{"compound": "Sn2GaIrAc", "space_group": "#107", "method": "DFT (r2SCAN)", "net spin moment [μB per atom]": 0.00}
{"compound": "CsScMo2O8", "space_group": "P-3m1", "method": "DFT (r2SCAN)", "net spin moment [μB per atom]": 0.00}
{"compound": "Al4Ba", "space_group": "#139", "method": "DFT-PBE", "net spin moment [μB per atom]": 0.00}
{"compound": "LuAgTe2", "space_group": "R-3m", "method": "r2SCAN+rVV10", "net spin moment [μB per atom]": 0.00}
{"compound": "CuSr", "space_group": "#194", "method": "DFT-PBEsol", "net spin moment [μB per atom]": 0.00}
{"compound": "Heusler Ru2TiSn", "space_group": "Fm-3m", "method": "r2SCAN+rVV10", "net spin moment [μB per atom]": 0.00}
{"compound": "TaOCl2", "space_group": "#10", "method": "r2SCAN+rVV10", "net spin moment [μB per atom]": 0.00}
{"compound": "PaCs2F7", "space_group": "#15", "method": "DFT (r2SCAN)", "net spin moment [μB per atom]": 0.00}
{"compound": "CuPb2I5", "space_group": "#156", "method": "r2SCAN+rVV10", "net spin moment [μB per atom]": 0.00}
{"compound": "PbSiO4", "space_group": "#141", "method": "DFT (r2SCAN)", "net spin moment [μB per atom]": 0.00}
{"compound": "PdCsSb", "space_group": "#129", "method": "r2SCAN+rVV10", "net spin moment [μB per atom]": 0.00}
{"compound": "Mg12Pr", "space_group": "#139", "method": "DFT (r2SCAN)", "remark": "4f moments left out", "net spin moment [μB per atom]": 0.00}
{"compound": "RhLaGe", "space_group": "#62", "method": "DFT-PBEsol", "net spin moment [μB per atom]": 0.00}
{"compound": "GaRh6LaGe3", "space_group": "#187", "method": "DFT (r2SCAN)", "net spin moment [μB per atom]": 0.00}
{"compound": "Eu2SF2", "space_group": "#164", "method": "DFT (r2SCAN)", "remark": "the magnetic order is undecided", "net spin moment [μB per atom]": 2.80}
{"compound": "AlSrB3O7", "space_group": "#67", "method": "DFT (r2SCAN)", "net spin moment [μB per atom]": 0.00}
{"compound": "Y2NiRu", "space_group": "Fm-3m", "method": "DFT (r2SCAN)", "net spin moment [μB per atom]": 0.09}
{"compound": "AlPt2Rh4Mg6", "space_group": "#139", "method": "DFT (r2SCAN)", "net spin moment [μB per atom]": 0.00}
{"compound": "EuNa2O2", "space_group": "#164", "method": "DFT (r2SCAN)", "remark": "the magnetic order is undecided", "net spin moment [μB per atom]": 1.39}
{"compound": "Gd2CBr", "space_group": "#166", "method": "DFT (r2SCAN)", "net spin moment [μB per atom]": 3.67}
{"compound": "BiPdLa", "space_group": "#115", "method": "r2SCAN+rVV10", "net spin moment [μB per atom]": 0.00}
{"compound": "SnLi2S3", "space_group": "#12", "method": "r2SCAN+rVV10", "net spin moment [μB per atom]": 0.00}
{"compound": "Rh2SrP2", "space_group": "#139", "method": "DFT (r2SCAN)", "net spin moment [μB per atom]": 0.00}
{"compound": "CuTi2N", "space_group": "#194", "method": "DFT (r2SCAN)", "net spin moment [μB per atom]": 0.00}
{"compound": "Ga2Ta2Ti4C5", "space_group": "#164", "method": "DFT (r2SCAN)", "net spin moment [μB per atom]": 0.00}
{"compound": "SrCs2F4", "space_group": "#139", "method": "r2SCAN+rVV10", "net spin moment [μB per atom]": 0.00}
{"compound": "Ra3BiN", "space_group": "Pm-3m", "method": "r2SCAN+rVV10", "net spin moment [μB per atom]": 0.00}
{"compound": "SnPtAc", "space_group": "#62", "method": "r2SCAN+rVV10", "net spin moment [μB per atom]": 0.00}
{"compound": "Cd3I2", "space_group": "#164", "method": "r2SCAN+rVV10", "net spin moment [μB per atom]": 0.00}
{"compound": "ThTeS", "space_group": "#189", "method": "r2SCAN+rVV10", "net spin moment [μB per atom]": 0.00}
{"compound": "ThGe", "space_group": "#225", "method": "DFT (r2SCAN)", "net spin moment [μB per atom]": 0.00}
{"compound": "NbAs2", "space_group": "#12", "method": "DFT (r2SCAN)", "net spin moment [μB per atom]": 0.00}